DFT results

crystal; space group; method; remark; energy of mixing from TaGa and VGa in the Cmcm structure [meV/atom]
Ga2TaV; No. 6; r2SCAN+rVV10+SOC; doubtful: it includes the strain energy of another functional's geometry; 92.18